Computed values

third transition state in the aqueous cleavage of the Si-Sn bond of Si(OH)3-SnH3 (a cluster model of SiGeSn) by F⁻, 3 further explicit waters, etchant at 1 mol/L, associative path; at this point: H transfer by ωB97M-V/SMD//B3LYP-D4 => intrinsic atomic orbital (IAO) charge on the Si center 1.95 e, IAO partial charge of the leaving tin atom 0.22 e
CuAu-type InGaAs2, As_Ga defect, In and Ga in alternate (001) planes (the real alloy is mostly random), charge 0, atom: As with 4 As at 2.58 to 2.63 Å, part of the defect by PBEsol ΔSCF on r²SCAN geometries (remark: such values missed their lab check; one k-point can split like atoms by about 0.3 eV; less sure, as charge may have moved towards the hole) => As 3d core-electron binding energy shift (ΔCEBE) relative to the pristine lattice 0.96 eV
H/Si(100)-(2×1) (1 ML, one H per dimer atom), C atom (in C3H7O; bonded to 3 H and C; one of 2 alike) of reacted acetone (turned into C3H7O (with H from the slab, on Si)), coverage 0.85 × 10¹⁴ cm⁻² by r²SCAN ΔSCF on r²SCAN+rVV10 geometries (remark: not checked against measurements; other products may be lower) => core-level C 1s binding-energy shift (relative to C bonded to 3 H and C in gaseous acetone) -1.65 eV, initial-state part of the C 1s shift (relative to C bonded to 3 H and C in gaseous acetone) -0.24 eV, final-state (screening) part of the C 1s shift (relative to C bonded to 3 H and C in gaseous acetone) -1.41 eV
bare RuAl(110), surface Al atom (bonded to 6 Ru and 4 Al, and to C of the adsorbate; level with the adsorbate-free surface's top heavy atom) beside intact adsorbed CH3, coverage 1.00 per nm² by r²SCAN+rVV10 => smallest bond length d(Al–Ru) 2.55 angstrom, largest bond length d(Al–Ru) 2.60 angstrom, minimum Al–Al bond length 2.94 angstrom, largest bond length d(Al–Al) 2.97 angstrom, bond length between surface Al and adsorbate C 2.26 angstrom
InGaZnO4 in the amorphous phase, O vacancy holding one H (charge 0; as H on metal; the missing O was bonded to 3 In and 1 Ga; nearest metals Ga at 1.7 Å, In at 2.0 Å, In at 2.3 Å, In at 2.5 Å and Ga at 3.4 Å) by LAK on r²SCAN geometries (remark: not checked against measurements; a learned potential made the glass; this form is never the stable one in HSE06) => overall ESR hyperfine broadening from In, Ga and H nuclei (standard deviation σ) 41.0 mT, standard deviation of the full EPR spectrum due to In, Ga and H hyperfine splittings excluding the largest-contributing nucleus 31.7 mT, participation ratio (PR) of the spin density as a fraction of a roughly 170-atom cell 0.052
wurtzite GaN (P63mc), Cu_Ga defect, charge 0, spin 1, about Cs symmetry, nucleus: Ga with 4 N at 1.94 to 1.96 Å, 3.18 Å from the atom with the most spin by DD-PBE0 on HSE06 geometries => ⁶⁹Ga nuclear quadrupole coupling eQV_zz/h 6.05 MHz, ∫(ρ↑ − ρ↓) dV over the atom's Voronoi cell 0.003 electrons
Sc-doped polar orthorhombic Hf0.5Zr0.5O2 (Pca2₁) with Sc on 6.25% of cation sites and charge-compensating vacancies on 1.56% of O sites, (001) layer strained biaxially by -2%, random alloy modelled by a single Hf15Zr15Sc2O63 SQS, no domain walls, long axis as 1 and polarization direction as 3, fluorite taken as the nonpolar reference by r2SCAN (remark: not checked against measurements) => piezoelectric tensor element e31 -0.71 C m⁻², piezoelectric tensor element e32 -1.53 C m⁻², piezoelectric tensor element e15 -0.03 C m⁻², piezoelectric tensor element e24 0.80 C m⁻²
O vacancy in a TiN(001)/monoclinic HfO2(010)/TiN(001) stack, N = 9.4×10¹³ cm⁻², m-HfO2 site coordinated to 4 Hf, 4.4 Å from the electrode's outermost plane at interface 1 by HSE06 (remark: one site in one model) => Bader charge transfer from defect to electrode, in electrons gained by the electrode 0.02, shortest Hf–Hf interatomic distance across the vacancy 3.17 angstrom